First-principles data

- tetragonal Ir2CoFe in I-4m2, No. 119, 193Ir Mössbauer effect: DFT (r2SCAN) average Mössbauer isomer shift (IS) referenced to iridium metal 0.68 mm/s
- tetragonal ZnIr4Ca2P3 in P-4m2, No. 115, 193Ir Mössbauer effect: DFT (r2SCAN) average Mössbauer isomer shift (IS) referenced to iridium metal 0.09 mm/s
- Tb4Ir7Ge6 in Im-3m, 193Ir Mössbauer spectrum: DFT (r2SCAN) average Mössbauer isomer shift (IS) referenced to iridium metal -0.18 mm/s
- orthorhombic Ir5Mo in Cmmm, No. 65, 193Ir Mössbauer effect: DFT (r2SCAN) average Mössbauer isomer shift (IS) referenced to iridium metal 0.35 mm/s
- monoclinic Bi2Ir2TiZr in Pm, No. 6, 193Ir Mössbauer effect: DFT (r2SCAN) average Mössbauer isomer shift (IS) referenced to iridium metal 0.33 mm/s
- orthorhombic PtIr2V3 in Imma, No. 74, 193Ir Mössbauer effect: DFT (r2SCAN) average Mössbauer isomer shift (IS) referenced to iridium metal 1.29 mm/s
- Ce2TaIr4Si3 in P-4m2, 193Ir Mössbauer spectrum: DFT (r2SCAN) average Mössbauer isomer shift (IS) referenced to iridium metal 0.84 mm/s
- tetragonal CuIr5La8 in I-4, No. 82, 193Ir Mössbauer effect: DFT (r2SCAN) average Mössbauer isomer shift (IS) referenced to iridium metal 2.95 mm/s
- tetragonal PdIr3Sc4 in P4/mmm, No. 123, 193Ir Mössbauer effect: DFT (r2SCAN) average Mössbauer isomer shift (IS) referenced to iridium metal 1.30 mm/s
- monoclinic AlGa3Ir2Sc2 in Cm, No. 8, 193Ir Mössbauer effect: DFT (r2SCAN) average Mössbauer isomer shift (IS) referenced to iridium metal 0.84 mm/s
- tetragonal Ir9CoFe2 in P4/mmm, No. 123, 193Ir Mössbauer effect: DFT (r2SCAN) average Mössbauer isomer shift (IS) referenced to iridium metal 0.40 mm/s
- tetragonal Ir4MgSr2Ge3 in P-4m2, No. 115, 193Ir Mössbauer effect: DFT (r2SCAN) average Mössbauer isomer shift (IS) referenced to iridium metal 0.30 mm/s
- tetragonal Zn2Ir5SiB2 in P4/mbm, No. 127, 193Ir Mössbauer effect: DFT (r2SCAN) average Mössbauer isomer shift (IS) referenced to iridium metal -0.74 mm/s
- orthorhombic Ir3U2Si5 in Ibam, No. 72, 193Ir Mössbauer effect: DFT (r2SCAN) average Mössbauer isomer shift (IS) referenced to iridium metal 0.57 mm/s
- tetragonal Ir5Rh in P4/mmm, No. 123, 193Ir Mössbauer effect: DFT (r2SCAN) average Mössbauer isomer shift (IS) referenced to iridium metal 0.14 mm/s
- tetragonal AlIr4Sc2Si3 in P-4m2, No. 115, 193Ir Mössbauer effect: DFT (r2SCAN) average Mössbauer isomer shift (IS) referenced to iridium metal 0.86 mm/s
- orthorhombic AuIr5Y6 in Immm, No. 71, 193Ir Mössbauer effect: DFT (r2SCAN) average Mössbauer isomer shift (IS) referenced to iridium metal 1.50 mm/s
- monoclinic Ir4Co2Fe3 in C2/m, No. 12, 193Ir Mössbauer effect: DFT (r2SCAN) average Mössbauer isomer shift (IS) referenced to iridium metal 0.71 mm/s
- NiIr3Zn4 in I4/mmm, 193Ir Mössbauer spectrum: DFT (r2SCAN) average Mössbauer isomer shift (IS) referenced to iridium metal -1.03 mm/s
- CaIr5Zn7 in Imm2, 193Ir Mössbauer spectrum: DFT (r2SCAN) average Mössbauer isomer shift (IS) referenced to iridium metal 0.03 mm/s
- tetragonal CuIr9V2 in P4/mmm, No. 123, 193Ir Mössbauer effect: DFT (r2SCAN) average Mössbauer isomer shift (IS) referenced to iridium metal 0.56 mm/s
- NiRhIr2 in I-4m2, 193Ir Mössbauer spectrum: DFT (r2SCAN) average Mössbauer isomer shift (IS) referenced to iridium metal 0.52 mm/s
- Ra4LuIr3O12 in R-3m, 193Ir Mössbauer spectrum: DFT (r2SCAN) average Mössbauer isomer shift (IS) referenced to iridium metal -0.65 mm/s
- orthorhombic Cu5Ir5La2 in Pmmm, No. 47, 193Ir Mössbauer effect: DFT (r2SCAN) average Mössbauer isomer shift (IS) referenced to iridium metal 0.93 mm/s